At the r2SCAN + spin-orbit coupling level, C14H20O2 (P-1, no. 2) shows a valence-band spin splitting of 0.00 meV, a linear spin-splitting coefficient for holes of 0.00 eV Å, a spin splitting ΔCB of 0.00 meV and a conduction-band spin-splitting constant α of 0.00 eV Å.
At the DFT-r2SCAN level, Ta2WCo9 (P4/mmm) shows a cell volume per atom of 11.7 Å³ per atom.
According to DFT-r2SCAN, ScPt6Cu5 (P2/m, no. 10) has a density of electronic states at εF of 0.38 per eV per atom.
According to r2SCAN+rVV10 shifted to the HSE06 gap, RbSn3Cl7 (C2/m, no. 12) has a lowest photon energy with direct absorption coefficient α_dir ≥ 1 μm⁻¹ of 3.41 eV, a calculated absorption threshold measured from the band-gap energy of 0.29 eV, a lowest photon energy with direct absorption coefficient α_dir ≥ 10 μm⁻¹ of 3.54 eV, a direct-transition absorption coefficient α(589 nm) of 0.00 per μm and an ideal solar conversion efficiency of a 0.5 micron thick PV cell without phonon-assisted absorption of 1.5 %.
According to DFT-r2SCAN, BaAu4In3 (P4/mmm, no. 123) has a number of electrons in occupied 5p states per In atom of 2.2 and an indium 5p band centre (filled states only, Fermi level at zero) of -3.09 eV.
According to DFT-r2SCAN, LaRuAl (Pnma, no. 62) has a CIELAB lightness of 81, a CIELAB a* of 1, a yellowness (b*) of 1 and a CIELAB chroma of 1.
According to DFT-r2SCAN, Zr2Ru (Cmcm, no. 63) has a mean net atomic charge of Zr from Bader analysis of 0.93 e and a mean net atomic charge of Ru from Bader analysis of -1.85 e.
According to r2SCAN+rVV10, C10H10ClCrNO3 (P-1, no. 2) has a N–H nearest-neighbor distance of 1.04 Å, a H–C nearest-neighbor distance of 1.08 Å, a N–C nearest-neighbor distance of 1.33 Å, a shortest C–C bond length of 1.37 Å, a Cr–O nearest-neighbor distance of 1.59 Å and a Cr–Cl nearest-neighbor distance of 2.17 Å.
At the DFT-r2SCAN level, Na2PdS2 (Cmc21, no. 36) shows a mean net atomic charge of Na from Bader analysis of 0.86 e, a mean net atomic charge of Pd from Bader analysis of 0.18 e and a mean net atomic charge of S from Bader analysis of -0.95 e.
According to DFT-r2SCAN, Y3NiPt2Sn3 (P-62m) has a density of states at the Fermi level with spin-orbit coupling of 0.29 per eV per atom.
According to DFT-r2SCAN, TiMoCr4 (F-43m) has an imaginary part of the interband dielectric function at 3 eV of 26 and an imaginary part of the interband dielectric function at 5 eV of 11.
At the DFT-r2SCAN level, NbPtGe (Pnma, no. 62) shows a bare conduction-electron plasma energy Ep of 2.73 eV, an unscreened plasma energy (minimum over polarisation directions) of 2.62 eV, a lowest plasmon energy of 21.34 eV, a fraction of incident sunlight absorbed by an opaque specimen of 47 %, a luminous transmittance of a 10 nm thick film of 20 % and a spectral width of the indefinite-permittivity range of 0.00 eV.